| Compound | Space group | Method | Result |
|---|---|---|---|
| EuAgP | P63/mmc | r²SCAN | Drude plasma frequency 1.21 eV; Fermi-surface rms average of v_F 3.44 ×10⁵ m/s; ρλ 127 ×10⁻¹⁶ Ω m²; ω_p,min 0.57 eV; largest principal value of ω_p 1.42 eV; ρλ along the most favorable axis 95.3 ×10⁻¹⁶ Ω m² |
| dysprosium hafnium sulfide (Dy₂HfS₅) | Pnma | r²SCAN | volume 20.1 Å^3/atom |
| potassium yttrium manganese selenide (KYMnSe₃) | Cmcm | r2SCAN+rVV10 | minimum Mn–Se interatomic distance 2.47 angstrom; minimum Y–Se interatomic distance 2.87 angstrom; minimum K–Se interatomic distance 3.31 angstrom |
| Ag-In compound AgIn₃ | P4/mmm | r²SCAN | unscreened Drude plasma energy 8.65 eV; smallest principal value of unscreened ħω_p 7.23 eV; lowest plasmon frequency 10.61 eV; Q_LSP (−ε′/ε″) at 633 nm 2.2; solar absorptance α_s (opaque) 12 %; VLT (10 nm film) 15 % |
| rubidium cobalt plutonium chloride (RbCoPuCl₆) | C2 | r2SCAN+U+rVV10 | minimum Co–Cl interatomic distance 2.46 angstrom; minimum Pu–Cl interatomic distance 2.71 angstrom; minimum Rb–Cl interatomic distance 3.23 angstrom |
| barium strontium niobium oxide (Ba₃SrNb₂O₉) | P6₃/mmc | r²SCAN | effective mass of electrons 1.90 mₑ |
| Pd-In-Sn compound Pd₂In₂Sn | Pmmn | r²SCAN | minimum Pd–In interatomic distance 2.76 angstrom; minimum Pd–Sn interatomic distance 2.77 angstrom |
| InGeS₃ | C2/m | r2SCAN+rVV10 | avg. Bader vol. (In) 18.2 Å^3; avg. Bader vol. (Ge) 13.3 Å^3; avg. Bader vol. (S) 27.2 Å^3 |